DFT results

We ran r²SCAN on argon trapped by the rhodium vacancy in AlRh [Pm-3m] (Ar next to 8 Al and 6 Rh) and found that its energy quantum of the softest of the three localised argon vibrations with the host held fixed is 26 meV, its intermediate ħω of the three localized Ar modes in a rigid host lattice is 26 meV and its ħω_max of the three Ar modes (fixed host) is 26 meV.

When argon trapped by the aluminum vacancy in AlMo$_{3}$ [Pm-3n] (Ar next to 12 Mo) is calculated with r²SCAN, the energy quantum of the softest of the three localised argon vibrations with the host held fixed is 11 meV, the intermediate ħω of the three localized Ar modes in a rigid host lattice is 15 meV and the ħω_max of the three Ar modes (fixed host) is 17 meV.